According to r2SCAN+rVV10, (OF2)(PF5)(F2) in P1 has a magnetic moment per atom of 0.00 μB/atom.
At the HSE level, orthorhombic yttrium zirconium sulfide (Y$_2$ZrS$_5$) in Pnma shows a calculated smallest valence-to-conduction band separation at the same k-point of 2.04 eV.
At the HSE06 with independent particles level, monoclinic Li$_3$LuAt$_6$ in C2 shows an Abbe number ν$_d$ calculated with HSE06 bands of 16.1, an electronic dielectric constant ε$_∞$ (HSE06, IPA) of 4.46 and a HSE06 absorption coefficient at 193 nm of 94.80 per μm.
According to r²SCAN, antiperovskite Na$_3$HSe has a K$_0$ of 29 GPa.
At the strained cells' levels (r2SCAN, without spin-orbit coupling) level, tetragonal zinc gold indium telluride (Zn$_2$AuInTe$_4$) in I-4 (temperature: 600, bands: hse06, carriers: holes, doping: 19) shows a hole deformation potential Ξ$_h$ of 2.4 eV.
According to r²SCAN, Zn2GeSiN4 in P21 has a D$_{calc}$ of 5.53 g/cm³, a formation energy with respect to competing phases of 6 meV/atom and a cohesive energy of 4.48 eV/atom.
According to Meep, on r2SCAN, cubic barium copper silicide (Ba$_4$Cu$_3$Si$_{20}$) in Pm-3n has a WGP ER (λ = 365 nm) of 46.6 dB and a 365 nm transmittance as a wire-grid polarizer of 61 %.
At the HSE level, monoclinic Rb$_2$HgZn$_2$GeTe$_6$ in C2/c shows a calculated smallest valence-to-conduction band separation at the same k-point of 0.84 eV.
According to r2SCAN+rVV10, rhombohedral AgBiSe2 in R-3m has a D$_{calc}$ of 8.08 g/cm³, a formation energy with respect to competing phases of -10 meV/atom and a cohesive energy of 3.11 eV/atom. Experiment gives AgBiSe2 (P-3m1) a density of 7.95 g/cm³ (300 K, X-ray density).
According to r²SCAN, hexagonal strontium copper silicide (SrCuSi) in P6$_3$/mmc has a minimum over directions of the r2SCAN phonon-limited resistivity ρ at 300 K of 15.16 uOhm cm, a resistivity ratio of the least conductive to the most conductive direction at the r2SCAN level of 28.35, a r2SCAN electron-phonon resistivity at 77 K in the Ziman approximation of 3.30 uOhm cm, a phonon-limited temperature coefficient of resistivity α (r2SCAN, 300 K) of 0.369 % per K, a Drude relaxation time at 300 K of 9.3 fs and a r2SCAN plasma frequency of 4.85 eV.
At the r²SCAN level, hexagonal calcium zinc silicide (CaZnSi) in P6$_3$/mmc shows a volume of 21.0 Å³ per atom.
At the HSE level, BaSiO3 in R-3m shows a calculated band-gap energy of 5.32 eV.